Computed values

| compound | symmetry | case | method | remark | result |
|---|---|---|---|---|---|
| single zirconium atom substituted into the molybdenum lattice 3.0 Å beneath the (100) face | - | - | rev-vdW-DF2 | this method missed its lab check on pure metals | substitution energy of Zr for Mo relative to bulk Zr and bulk Mo -0.24 eV; impurity segregation energy, E(this site) − E(same site type 4.6 Å deep) -0.39 eV |
| SiO2/Si0.5Ge0.5(001) interface with the Si0.5Ge0.5 strained to Si | - | Si dangling bond (backed by two Si and one Ge, a model of the Pb1 centre) near the interface, 1.0 Å into the Si0.5Ge0.5 from interface 1, total charge 0, reaction: Si• + NH3 → Si-NH2 + H | LC-ωPBE | one path at one site in one model; the bonds that change differ from those named; the released atom ends up bonded, not free; not checked against measurements | energy of the reaction-path starting point relative to the neutral dangling bond and NH3 at infinite separation 0.08 eV; energy of the transition state with respect to the neutral dangling bond plus free NH3 1.96 eV |
| amorphous Ga-Zn oxide (Ga:Zn = 2:1) | - | O atom (bonded to 1 Ga and 2 Zn at 1.80 to 1.90 Å), defect-free, quenched sample 4 | r²SCAN | such values missed their lab check; a learned potential made the glass | electric quadrupole coupling constant C_Q of the O-17 nucleus 5.26 MHz; EFG asymmetry parameter η 0.78 |
| surface reaction BHCl_ads → BCl_ads + H_ads on single-crystal Rh(100) | - | - | r²SCAN+rVV10//rev-vdW-DF2 | the same calculation in rev-vdW-DF2 missed its lab check; the saddle is mainly another motion than the bond's breaking | intrinsic activation energy of the surface step, from the adsorbed reactant 0.16 eV |
| zirconium disilicide | Cmcm, No. 63 | bound B–vacancy pair, with the vacancy on the Si site,, energetically most favorable Si site, B adjacent to 2 Si | PBEsol on rescaled r²SCAN geometries | not checked against measurements | vacancy trapping energy of interstitial boron neglecting zero-point energy (positive when trapping is favorable) 3.07 eV; trapping energy of interstitial boron at the vacancy (positive if trapping is favourable, including r2SCAN zero-point energy) 3.08 eV |
| aqueous F⁻-induced Si–Si bond cleavage in SiH3–SiH3, a cluster model for silicon | - | explicit solvation by 4 further H2O, 1 mol dm⁻³ etchant, by an associative mechanism | PBE0-D3(BJ)/SMD//B3LYP-D4 | this method missed its lab check; rough, as its top isn't a saddle | Gibbs free energy barrier at 25 °C (largest rise from the reactants or any preceding minimum) 92.0 kJ mol⁻¹; log10 of the pseudo-first-order Eyring rate constant per bond in s⁻¹ at 25 °C and 1 mol/L etchant -3.3 |
| diffusion of the interstitial O along the coincidence interface of Al3Sc(111) with N-terminated TiN(111) | - | periodic interface cell with 1:4 surface cells, 0° between the lattices, TiN strain -3.4% × -3.4% | RPBE | the same calculation in r2SCAN missed its lab check; an idealized interface | migration energy barrier in the [10-1] direction 0.94 eV; migration energy barrier in the [-12-1] direction 0.94 eV; lowest activation energy for migration along the boundary minus that in the bulk 0.42 eV; migration barrier in the easiest direction minus the bulk's, plus the segregation energy -0.45 eV |
| aqueous conversion of [Ce(H2PO4)3(H2O)6] (tricapped trigonal prismatic, doublet, ligand bound by 3 phosphoryl O, protonated at phosphoryl O ×6) to [Ce(H2PO4)3(H2O)4] (pentagonal bipyramidal, doublet, ligand bound by 3 phosphoryl O, protonated at phosphoryl O ×6) | - | balanced by liquid water; ligand, in any protonation state: phosphate | LC-ωPBE-D3(BJ)/SMD//B3LYP-D4 with no outer waters | not checked against measurements | standard Gibbs energy change at 25 °C 5.4 kJ mol⁻¹ |
| the reaction CCHCO* → CCHC* + O* on Ir(100) | - | - | r²SCAN+rVV10//rev-vdW-DF2 | not checked against measurements | energy change of the surface reaction, each species adsorbed on its own 0.62 eV |
| amorphous In-Ga-Zn oxide (In:Ga:Zn = 2:1:2) | - | O atom (bonded to 3 In and 1 Ga; 3.45 Å from the defect) at interstitial H (charge +1; as a hydroxyl; nearest metals In at 2.5 Å, In at 2.5 Å, In at 2.7 Å, Zn at 3.0 Å and In at 3.3 Å) | r²SCAN | not checked against measurements; a learned potential made the glass; without the cell's charged background, about 0.2 eV higher per unit of positive charge; with the core hole its sign may differ | initial-state O 1s core-level shift (CLS) from the mean O binding energy in the defect-free film 0.12 eV; initial-state O 1s core-level binding energy shift relative to the same atom in the defect-free structure 0.33 eV |
| bixbyite yttrium sesquioxide | - | point defect Co_{Y}, charge +2, spin 3, on the Y site with 6 O at a mean 2.28 Å, about C1 symmetry, nucleus: O with 1 Co at 1.84 Å and 3 Y at 2.45 to 2.64 Å, 1.84 Å from the atom with the most spin | r²SCAN on HSE06 geometries | a lower, rearranged state exists | ¹⁷O nuclear quadrupole coupling e²Qq/h -2.38 MHz; Voronoi spin population of the atom 0.519 electrons |
| lone O ad-atom directly on RuAl(110), with no layer in between | - | - | transition-state theory on rev-vdW-DF2 | the same calculation in r2SCAN+rVV10 missed its lab check on barriers | single-path hopping rate in the most favorable direction at 25 °C 33 s⁻¹; single-path hopping rate in the most favorable direction at 100 °C 6500 s⁻¹; single-path hopping rate in the most favorable direction at 250 °C 2.7e+06 s⁻¹; single-path hopping rate in the most favorable direction at 400 °C 7.8e+07 s⁻¹ |